Computed values

According to r2SCAN, Ba5Bi2OTe in P4/mmm has a r2SCAN gap without the coupling of 0.76 eV.

According to r2SCAN, BaCuAg intermetallic in I-4m2 has an energy of formation of -0.12 eV per atom.

At the r2SCAN+rVV10 shifted to the HSE06 gap level, the lanthanum aluminum vanadium selenide La3AlVSe7 in P63 shows a calculated onset above band gap of 0.32 eV, an onset of direct absorption at 10 per μm of 3.44 eV, a direct absorption at 589 nm of 0.00 per μm and an efficiency of an ideal solar cell 0.5 μm thick by direct absorption of 7.2 %.

At the r2SCAN+rVV10 level, NH4PO2N2H4 in P21/c shows an energy of formation of -0.83 eV per atom.